DFT results

| compound | space group | case | method | remark | result | measured |
|---|---|---|---|---|---|---|
| Ta2IrCu | I4/mmm | - | DFT (PBEsol) | - | directionally averaged resistivity–mean free path product 8.645 10⁻¹⁶ Ω m²; basal-plane resistivity scaling figure of merit (ρ0λ) 8.456 10⁻¹⁶ Ω m²; (ρλ)_c 9.049 10⁻¹⁶ Ω m²; Hill-averaged Poisson ratio 0.361 | - |
| TaVN2 | P-6m2, No. 187 | - | DFT (r2SCAN) | - | directionally averaged resistivity–mean free path product 23.46 10⁻¹⁶ Ω m²; basal-plane resistivity scaling figure of merit (ρ0λ) 26.15 10⁻¹⁶ Ω m²; (ρλ)_c 19.46 10⁻¹⁶ Ω m²; Hill-averaged Poisson ratio 0.240; polycrystalline longitudinal sound velocity 7.489 km s⁻¹; polycrystalline transverse sound velocity 4.380 km s⁻¹ | - |
| HfMoCN | P3m1, No. 156 | - | DFT (PBEsol) | - | directionally averaged resistivity–mean free path product 16.13 10⁻¹⁶ Ω m²; basal-plane resistivity scaling figure of merit (ρ0λ) 11.28 10⁻¹⁶ Ω m²; (ρλ)_c 113.8 10⁻¹⁶ Ω m²; Hill-averaged Poisson ratio 0.249; polycrystalline longitudinal sound velocity 6.859 km s⁻¹; polycrystalline transverse sound velocity 3.964 km s⁻¹ | - |
| TaRu2Al | P4/mmm | - | DFT (PBEsol) | - | directionally averaged resistivity–mean free path product 25.11 10⁻¹⁶ Ω m²; basal-plane resistivity scaling figure of merit (ρ0λ) 20.12 10⁻¹⁶ Ω m²; (ρλ)_c 49.83 10⁻¹⁶ Ω m²; Hill-averaged Poisson ratio 0.278; polycrystalline longitudinal sound velocity 5.942 km s⁻¹; polycrystalline transverse sound velocity 3.295 km s⁻¹ | - |
| AgCuIn2 | P-3m1 | - | DFT (PBEsol) | - | directionally averaged resistivity–mean free path product 8.111 10⁻¹⁶ Ω m²; basal-plane resistivity scaling figure of merit (ρ0λ) 7.786 10⁻¹⁶ Ω m²; (ρλ)_c 8.851 10⁻¹⁶ Ω m²; Hill-averaged Poisson ratio 0.421 | - |
| LiAgGe | P63/mmc | - | DFT (PBEsol) | - | directionally averaged resistivity–mean free path product 11.51 10⁻¹⁶ Ω m²; basal-plane resistivity scaling figure of merit (ρ0λ) 13.40 10⁻¹⁶ Ω m²; (ρλ)_c 8.965 10⁻¹⁶ Ω m²; Hill-averaged Poisson ratio 0.357; polycrystalline longitudinal sound velocity 3.921 km s⁻¹; polycrystalline transverse sound velocity 1.850 km s⁻¹ | - |
| Pt2CuAl | P3m1, No. 156 | - | DFT (PBEsol) | - | directionally averaged resistivity–mean free path product 11.87 10⁻¹⁶ Ω m²; basal-plane resistivity scaling figure of merit (ρ0λ) 9.066 10⁻¹⁶ Ω m²; (ρλ)_c 31.04 10⁻¹⁶ Ω m²; Hill-averaged Poisson ratio 0.333; polycrystalline longitudinal sound velocity 4.649 km s⁻¹; polycrystalline transverse sound velocity 2.328 km s⁻¹ | - |
| PdTe2 | P-3m1, No. 164 | -4.5% uniaxial strain along [11-20], other dimensions held | DFT (PBEsol) | doubtful | directionally averaged resistivity–mean free path product 12.35 10⁻¹⁶ Ω m² | - |
| TaGaN2 | P3m1, No. 156 | - | DFT (PBEsol) | - | directionally averaged resistivity–mean free path product 13.05 10⁻¹⁶ Ω m²; basal-plane resistivity scaling figure of merit (ρ0λ) 14.62 10⁻¹⁶ Ω m²; (ρλ)_c 10.75 10⁻¹⁶ Ω m²; Hill-averaged Poisson ratio 0.344; polycrystalline longitudinal sound velocity 5.545 km s⁻¹; polycrystalline transverse sound velocity 2.701 km s⁻¹ | - |
| Mo2AsB | P-6m2 | - | DFT (PBEsol) | - | directionally averaged resistivity–mean free path product 14.52 10⁻¹⁶ Ω m²; basal-plane resistivity scaling figure of merit (ρ0λ) 16.12 10⁻¹⁶ Ω m²; (ρλ)_c 12.10 10⁻¹⁶ Ω m²; Hill-averaged Poisson ratio 0.259; polycrystalline longitudinal sound velocity 6.988 km s⁻¹; polycrystalline transverse sound velocity 3.987 km s⁻¹ | - |
| MoSiC2 | R3m, No. 160 | - | DFT (PBEsol) | - | directionally averaged resistivity–mean free path product 18.95 10⁻¹⁶ Ω m²; basal-plane resistivity scaling figure of merit (ρ0λ) 15.18 10⁻¹⁶ Ω m²; (ρλ)_c 37.68 10⁻¹⁶ Ω m²; Hill-averaged Poisson ratio 0.308; polycrystalline longitudinal sound velocity 8.137 km s⁻¹; polycrystalline transverse sound velocity 4.285 km s⁻¹ | - |
| hcp Mg | P63/mmc | - | DFT (PBEsol) | - | directionally averaged resistivity–mean free path product 9.492 10⁻¹⁶ Ω m²; basal-plane resistivity scaling figure of merit (ρ0λ) 9.809 10⁻¹⁶ Ω m²; (ρλ)_c 8.917 10⁻¹⁶ Ω m²; Hill-averaged Poisson ratio 0.275; polycrystalline longitudinal sound velocity 5.970 km s⁻¹; polycrystalline transverse sound velocity 3.324 km s⁻¹ | Poisson's ratio 0.28 (hcp), longitudinal speed of sound 5.8 km/s, transverse speed of sound 3.1 km/s (293 K) |
| Cu2RhAg | P3m1, No. 156 | - | DFT (PBEsol) | - | directionally averaged resistivity–mean free path product 8.107 10⁻¹⁶ Ω m²; basal-plane resistivity scaling figure of merit (ρ0λ) 6.733 10⁻¹⁶ Ω m²; (ρλ)_c 13.70 10⁻¹⁶ Ω m²; Hill-averaged Poisson ratio 0.348; polycrystalline longitudinal sound velocity 4.941 km s⁻¹; polycrystalline transverse sound velocity 2.383 km s⁻¹ | - |
| Ti2CuAl | P3m1, No. 156 | - | DFT (PBEsol) | - | directionally averaged resistivity–mean free path product 18.88 10⁻¹⁶ Ω m²; basal-plane resistivity scaling figure of merit (ρ0λ) 14.26 10⁻¹⁶ Ω m²; (ρλ)_c 53.55 10⁻¹⁶ Ω m²; Hill-averaged Poisson ratio 0.305; polycrystalline longitudinal sound velocity 6.076 km s⁻¹; polycrystalline transverse sound velocity 3.218 km s⁻¹ | - |
| hexagonal close-packed Y | - | - | DFT (PBEsol) | - | directionally averaged resistivity–mean free path product 9.852 10⁻¹⁶ Ω m²; basal-plane resistivity scaling figure of merit (ρ0λ) 13.89 10⁻¹⁶ Ω m²; (ρλ)_c 6.229 10⁻¹⁶ Ω m²; Hill-averaged Poisson ratio 0.240; polycrystalline longitudinal sound velocity 4.072 km s⁻¹; polycrystalline transverse sound velocity 2.381 km s⁻¹ | Poisson's ratio 0.265 (hcp, production-grade metal), longitudinal speed of sound 4.1 km/s (293 K), transverse speed of sound 2420 m/s, or 2.42 km/s (α) |
| TiNbSi | P3m1, No. 156 | - | DFT (r2SCAN) | - | directionally averaged resistivity–mean free path product 11.70 10⁻¹⁶ Ω m²; basal-plane resistivity scaling figure of merit (ρ0λ) 10.10 10⁻¹⁶ Ω m²; (ρλ)_c 17.15 10⁻¹⁶ Ω m²; Hill-averaged Poisson ratio 0.376; polycrystalline longitudinal sound velocity 5.672 km s⁻¹; polycrystalline transverse sound velocity 2.532 km s⁻¹ | - |